Calculated properties

Hf(CpH)Cl adsorbed on Hf/N-terminated HfN(100)
functional: optB88-vdW//rev-vdW-DF2
remark: the same calculation in rev-vdW-DF2 missed its lab check
formation energy (reference phases: Hf(s), CH₄(g), HCl(g), H₂(g)): 2.15 eV

Mo₃Al [Pm3̄n], Re_Mo defect
functional: RPBE on r²SCAN geometries
remark: not checked against measurements
defect formation energy of dissolved Re, chemical potentials fixed by bulk Re and bulk Mo: 0.08 eV

V_O + N near the interface of amorphous HfO₂ on single-layer WS₂, 1.1 Å into the amorphous HfO2 from interface 1
functional: HISS
remark: one site in one model; shallow levels aren't counted; the defect moves or rebonds away from this site; a more oxidized form may be more stable
charge state of lowest formation energy for EF at the WS₂ monolayer VBM: 3 e
q_stable (EF = E_CBM of monolayer WS₂): -1 e

B1-phase Zn₀.₆₇Mg₀.₃₃O with Ce occupying 2.08% of the cation sites and 2.08% of the cation sites vacant for charge compensation, stress-free, one quasi-random Zn30Mg16CeO48 cell
functional: r²SCAN+rVV10
remark: not checked against measurements
lattice parameter a: 4.254 angstrom

gas-phase protolysis Ru(CH3)Cp(CO)2 + HCOOH → Ru(HCOO)(CH3)(CO)2 + CpH
functional: transition-state theory with Eckart tunneling on ωB97M-V//ωB97X-D3(BJ) (ωB97X-V for some structures)
remark: this method missed its lab check on rates; part of the path wasn't followed, so the barrier may be higher
log₁₀ reaction probability per collision (100 °C, high-pressure limit): -26.2
log₁₀ reaction probability per collision (200 °C, high-pressure limit): -21.9
log₁₀ reaction probability per collision (300 °C, high-pressure limit): -19.1
log₁₀ reaction probability per collision (400 °C, high-pressure limit): -17.0

interstitial carbon near the 4H-SiC(112̄0)/SiO₂ interface, 1.3 Å into the amorphous SiO2 from interface 2, bonded to 1 C + 1 H + 1 O + 1 Si at charge +2, bonded to 1 O + 2 Si at charge -2, Fermi level at the VBM of 4H-SiC, against graphite
functional: r²SCAN
remark: one site in one model; the defect moves or rebonds away from this site; not checked against measurements
formation energy of the +2 charge state: 2.31 eV
formation energy of the +1 charge state: 3.05 eV
formation energy of the 0 charge state: 3.03 eV

α-cristobalite SiO₂(101) slab bearing 4.9 single silanols (≡Si-OH) per square nanometer of surface, band of the Hf-N stretch of N bonded to two C and Hf (mixed with the skeletal bend at N bonded to two C and Hf; the lower in wavenumber of 2 such; one mode per cell) at the reacting site before the step O-Hf(C5H5)(NMe2)2* → O-HfH(C5H5)(NMe2)* + MeN=CH2 (earlier: HfCp(NMe2)3 binds at O-H and loses NMe2 as HNMe2), 1.6 nm² cell
functional: GGA-PBEsol
remark: not checked against measurements
infrared band strength per cell for out-of-plane polarisation: 0.4 km/mol

uncovered Co(0001) surface, reaction WCl4* → WCl3* + Cl* (further dissociation; following WCl5 → WCl4* + Cl*; the grafted W is bonded to four Co of the surface), 0.84 nm² cell
functional: RPBE//r²SCAN+rVV10
remark: not checked against measurements
forward reaction barrier, Ea,fwd: 0.20 eV
Ea,rev (largest minimum-to-saddle rise): 0.34 eV

hydroxylated (010) surface of β-Ga₂O₃ with OH densities of 5.8 nm⁻² (terminal) and 5.8 nm⁻² (bridging), Cl atom (in Cl3Zr; bonded to Zr; accepting an H bond from O) of the adsorbed product of the step O-H* + ZrCl4 → O-ZrCl3* + HCl, coverage 0.73 per nm²
functional: r²SCAN ΔSCF on r²SCAN+rVV10 geometries
remark: its lab check passed, but had no case like this; the product may have lower forms
Cl 2p3/2 BE (vs. E_vac of the adsorbate-free surface, one-point calibration to experiment): 203.88 eV

amorphous In-Zn oxide (In:Zn = 2:1), O atom (bonded to 3 In and 1 Zn; 3.38 Å from the defect) at an O vacancy (charge +2; the missing O was bonded to 4 In and 1 Zn; nearest metals In at 2.3 Å, In at 2.3 Å, Zn at 2.4 Å, In at 2.4 Å and In at 2.5 Å)
functional: HSE06 on r²SCAN geometries
remark: such values missed their lab check; a learned potential made the glass
electric quadrupole coupling constant C_Q of the O-17 nucleus: 2.67 MHz

hydrogen interstitial close to the amorphous Al₂O₃/amorphous InGaZnO₄ interface, 5.2 Å into the amorphous Al2O3 from interface 2, bonded to 1 O at charge +1, bonded to 1 Al at charge -1
functional: HISS
remark: one site in one model; one charge is only metastable; its depth differs with its charge; the same calculation in HSE06 missed its lab check
(+1/-1) charge transition level above the a-InGaZnO₄ VBM: 4.34 eV

amorphous InGaZnO₄ generated with a cooling rate of 3 K/ps, Ga atom (bonded to 4 O; 3.78 Å from the defect) at interstitial H (charge -1; as H on metal; nearest metals Zn at 1.6 Å, Ga at 1.7 Å, Zn at 3.0 Å, Ga at 3.2 Å and In at 3.3 Å)
functional: LAK on r²SCAN geometries
remark: such values missed their lab check; a learned potential made the glass; usually not the lowest form at this charge
C_Q(⁷¹Ga): -12.8 MHz